Simulation summary

When Na replacing Cd (Na_Cd) in Cd3 O5 Si1 in P4/nmm is calculated with r2SCAN, against HSE06's band edges, the acceptor ionization energy is 0.86 eV and the ionisation energy of the defect's deepest level with respect to the closer band edge is 0.86 eV.

When O5 Sb1 V1 in P2₁2₁2₁ is calculated with r2SCAN, the atomic volume is 15 Å3/atom.

We ran r2SCAN on the (112) surface of Rh3PdIn4 in I4/mmm and found that its surface energy is 1.2 J/m2.

We ran r2SCAN on the (101) face of Os2 P2 Th1 in Pnma (remark: may be polar) and found that its surface energy is 1.6 J/m2.

We ran r2SCAN on Li4TlBiO6 in P2/c and found that its formation energy from the elements is -1.5 eV/atom.

We ran r2SCAN+rVV10 on HfCu2As2 in P-3m1 and found that its total magnetic moment per atom is 0.0 μB per atom.

We ran r2SCAN+D4 on Sc6TaTe7I7 in P-3 and found that its mass density is 5.27 g/cm³.

We ran r2SCAN on interstitial He in PdAl2 in Fm-3m (remark: in a cell of 12 atoms) and found that its binding energy of an extra helium atom to the host lattice is -1.34 eV and its ΔV on adding one He atom is 4.1 Å3.

When B1 Na3 O3 in P2₁/c is calculated with a fit to the RPA's screening (on r2SCAN's bands), the screening wavenumber is 1.33 Å⁻¹.

We ran r2SCAN+rVV10 on Si1 Y1 in I4₁/amd and found that its incompressibility is 92 GPa.

When the (10-10) face of hexagonal Mn₂P is calculated with r2SCAN, the surface energy is 1.7 J/m2.

We ran r2SCAN on L10 FeNi in P4/mmm and found that its incompressibility is 196 GPa.